First-principles data

DFT-PBEsol predicts that Sb<sub>Zn</sub> (site 4 of 4) in HgZn<sub>2</sub>Te<sub>3</sub> in Pm, #6 (site fraction 1/8) (remark: doubtful) has a substitution energy of 2.27 eV.
WC predicts that Ca<sub>La</sub> in La<sub>2</sub>NiAl<sub>4</sub>Ge<sub>2</sub> in I4/mmm, #139 (site fraction 1/8) (remark: doubtful: it includes the strain energy of another functional's geometry) has a substitution energy of 0.35 eV.